Simulation summary

DFT-r2SCAN predicts that Pt2CoAl3 (P4/mmm) (+1.5% uniaxial strain along [110]) has a mean transverse normal strain of -0.509 %.

GFN1-xTB (tight binding) gives InGaAl2P4 (Cm) (-3% biaxial strain in the (001) plane) an E(ε) − E(0) of 15.66 meV per atom and an average in-plane stress (σxx + σyy)/2 (tensile > 0) of -3.771 GPa.

SevenNet-l3i5 (machine-learned potential) predicts that lutetium tantalate (Cmc2₁) has a bulk modulus of 114 GPa.

r2SCAN+SOC gives CdPb₄S₂Se₃ (Imm2) a calculated band gap of 0.72 eV.